With PET-OMat-S (machine-learned potential), we obtain for trigonal TiSi<sub>5</sub>C<sub>6</sub> (space group No. 156) (+1% [11-20] uniaxial strain) an average volume per atom of 11.0 Å³/atom. Calculations on LaCrIr (space group P21) with DFT-PBE yield a cell parameter a of 6.502 Å, a b lattice parameter of 6.492 Å, a lattice parameter c of 6.527 Å and a conventional-cell β of 90.20 deg.